r2SCAN run on amorphous InGaZnO4 (cooled at 270 K/ps), O atom (bonded to 2 In and 1 Ga; 3.82 Å from the defect) at an O vacancy holding one H (charge +1; as H on metal; the missing O was bonded to 2 In and 2 Zn; nearest metals Zn at 2.0 Å, Zn at 2.0 Å, In at 2.1 Å, Zn at 3.2 Å and Ga at 3.3 Å) (remark: not checked against measurements; a learned potential made the glass; includes a lasting rearrangement of the glass; without the cell's charged background, about 0.2 eV higher per unit of positive charge; with the core hole its sign may differ) finished: initial-state O 1s binding-energy shift (relative to its element's mean in the defect-free film) = 0.36 eV, initial-state O 1s binding-energy shift (relative to the same atom without the defect) = -0.08 eV
r2SCAN run on amorphous mixed oxide of indium, gallium and zinc in the atomic proportions 2:1:1, O atom (neighbours Ga at 2.01 Å (which has 5 O), In at 2.03 Å (4 O), In at 2.27 Å (5 O), In at 2.27 Å (5 O); 2.59 Å from the defect) at an O vacancy (charge 0; the missing O was bonded to 4 In; nearest metals In at 1.7 Å, In at 1.9 Å, In at 2.4 Å, In at 2.7 Å and In at 3.6 Å) (remark: not checked against measurements; a learned potential made the glass; with the core hole its sign may differ) finished: initial-state O 1s binding-energy shift (relative to its element's mean in the defect-free film) = 0.62 eV, initial-state O 1s binding-energy shift (relative to the same atom without the defect) = 0.54 eV
r2SCAN run on amorphous In-Ga-Zn oxide (In:Ga:Zn = 5:1:3), O atom (bonded to 2 In, 1 Ga and 1 Zn; 3.10 Å from the defect) at an O vacancy holding one H (charge -1; as H on metal; the missing O was bonded to 1 Ga and 2 Zn; nearest metals In at 1.6 Å, In at 1.8 Å, Zn at 1.9 Å, Zn at 3.5 Å and In at 3.6 Å) (remark: not checked against measurements; a learned potential made the glass; it may ionize in a larger cell; metals trap two of the electrons, and in HSE06 such forms are almost never as stable as charge +1; without the cell's charged background, about 0.2 eV higher per unit of positive charge; with the core hole its sign may differ) finished: initial-state O 1s binding-energy shift (relative to its element's mean in the defect-free film) = 0.82 eV, initial-state O 1s binding-energy shift (relative to the same atom without the defect) = 0.03 eV
r2SCAN run on amorphous mixed oxide of indium, gallium and zinc in the atomic proportions 1:1:2, O atom (bonded to 2 In and 2 Zn; 2.30 Å from the defect) at an O vacancy (charge +2; the missing O was bonded to 1 In and 3 Zn; nearest metals Zn at 2.0 Å, Zn at 2.0 Å, Zn at 2.3 Å, In at 2.4 Å and In at 3.3 Å) (remark: not checked against measurements; a learned potential made the glass; includes a lasting rearrangement of the glass; without the cell's charged background, about 0.2 eV higher per unit of positive charge; with the core hole its sign may differ) finished: initial-state O 1s binding-energy shift (relative to its element's mean in the defect-free film) = 0.07 eV, initial-state O 1s binding-energy shift (relative to the same atom without the defect) = 0.61 eV
r2SCAN run on In2O3 (amorphous), O atom (bonded to 3 In; 2.86 Å from the defect) at interstitial H (charge -1; as a hydroxyl; nearest metals In at 2.6 Å, In at 2.6 Å, In at 2.8 Å, In at 2.9 Å and In at 3.0 Å) (remark: not checked against measurements; a learned potential made the glass; it may ionize in a larger cell; metals trap two of the electrons, and in HSE06 such forms are almost never as stable as charge +1; includes a lasting rearrangement of the glass; without the cell's charged background, about 0.2 eV higher per unit of positive charge; with the core hole its sign may differ) finished: initial-state O 1s binding-energy shift (relative to its element's mean in the defect-free film) = 0.16 eV, initial-state O 1s binding-energy shift (relative to the same atom without the defect) = 0.10 eV